Calculated properties

According to r²SCAN on r²SCAN+rVV10 geometries, a surface Mo atom (bonded to 2 O and 10 Mo, and to O of the adsorbate; 1.1 Å below the adsorbate-free surface's top heavy atom) beside intact adsorbed OH on Mo(110) with half a monolayer of O adsorbed at three-fold hollows in a (2×1) pattern (surface coverage 0.89 nm⁻²) has a Bader charge of Mo (ground state) of 0.80 e and a Bader charge of Mo (with the core hole, counting its charge) of 0.34 e.